r²SCAN predicts that Ir4Ge (Cmmm) has a specific surface energy of the easiest face in its most favourable termination of 0.85 J m⁻² and a work function of the most stable termination of the lowest-energy surface of 5.00 eV.

r²SCAN predicts that URh2Sn (Pnma) has a specific surface energy of the easiest face in its most favourable termination of 1.08 J m⁻².

r²SCAN gives Lu4Pb2C (I4/mmm) a specific surface energy of the easiest face in its most favourable termination of 0.64 J m⁻² and a work function of the most stable termination of the lowest-energy surface of 3.48 eV.

r2SCAN+rVV10 predicts that Y3Sb2Te (Immm) has a specific surface energy of the easiest face in its most favourable termination of 0.70 J m⁻² and a work function of the most stable termination of the lowest-energy surface of 3.25 eV.